Computed values

Formula	System	Method	Remark	Complexation free energy at 25 °C (reactant complex minus separated reactants) [kJ mol⁻¹]	Gibbs energy of activation for TS1 measured from the separated reactants (Si-O formation and H transfer, 25 °C) [kJ mol⁻¹]	Free energy of the adduct intermediate relative to the isolated reactants at 25 °C [kJ mol⁻¹]	Gibbs energy of the second transition state relative to the separated reactants (Si-O forms, Si-C breaks and H transfer, 25 °C) [kJ/mol]	G$_{rel}$ of the product complex (25 °C, reference: infinitely separated reactants) [kJ mol⁻¹]
the aqueous cleavage of the Si-C bond of SiF3-CH3 (a cluster model of a low-k organosilicate) by acid hydrolysis with H3O⁺	4 further explicit waters, etchant at 1 mol/L, associative path	DLPNO-CCSD(T)/CBS//B3LYP-D4 plus ωB97M-V/SMD solvation	this method missed its lab check; probably too high, as the hydronium must stay beside the bond	32.5	89.3	79.5	183.4	-39.4